| crystal | symmetry | case | method | remark | result |
|---|---|---|---|---|---|
| elpasolite Rb2NaCoF6(110) surface | - | 6.1 Å film | PBE+U | - | largest spin moment on one atom 3.290 μB |
| Al2NP | P3m1, #156 | oxygen replacing nitrogen (O_N), 1 in 9 | DFT-PBE | doubtful | net spin moment of the cell 0.481 μB; largest spin moment on one atom 0.050 μB |
| barium hafnium oxide (Ba2HfO4) | I4/mmm, #139 | - | revPBE | - | calculated widest gap near the Fermi level 3.600 eV; calculated gap between filled and empty levels 3.600 eV |
| TaSi3C4 | P3m1 | N substituting for C (site 2 of 8), 12.5% N | DFT-PBE | - | density of states within about 0.4 eV of the Fermi level 0.195 states/eV per atom |
| BiSeCl | Pnma, #62 | neutral vacant chlorine site (Va_Cl), 24-atom cell | DFT-PBEsol | doubtful | net spin moment of the cell 0.315 μB; largest spin moment on one atom 0.042 μB |
| cadmium zinc fluoride (CdZnF4) | Cmmm, #65 | (100) slab, 13.9 Å film | DFT (r2SCAN) | - | calculated band gap 3.14 eV |
| hafnium molybdenum nitride (HfMoN2) | P-6m2, #187 | (11-20) slab, 4.4 Å film | DFT-PBE | - | mean distance to the nearest neighbour 2.113 Å; distance between the film's outermost nuclei 2.990 Å; shortest distance between two atoms 2.072 Å |
| VZr | Pm-3m | - | DFT-PBEsol | - | lattice constant a 3.309 Å |
| Cd2PI(11-20) surface | P3m1, #156 | 4.3 Å film | DFT (r2SCAN) | - | electron affinity 3.28 eV |
| α-NaAlO2 | R-3m, #166 | neutral vacant sodium site (Va_Na), under +1.2% of biaxial strain in the (0001) plane (on the ordered crystal's own axes), 28-atom cell | LAK | - | calculated widest gap near the Fermi level 5.389 eV; calculated gap between filled and empty levels 0.000 eV |
| magnesium cadmium sulfide (MgCdS2) | R3m, #160 | chlorine replacing sulfur (Cl_S) (next to 1 Cd and 3 Mg), 1 in 14 | DFT-PBEsol | - | lattice constant a 4.104 Å; lattice constant c 19.92 Å; mean distance from the doped site to its 4 nearest neighbours 2.705 Å; change in volume per atom 2.426 % |
| Sc5Al3N8 | C2/m | neutral Sc vacancy (site 2 of 3), 32-atom cell | hybrid DFT (HSE06) | doubtful | net spin moment of the cell 0.250 μB; largest spin moment on one atom 0.293 μB |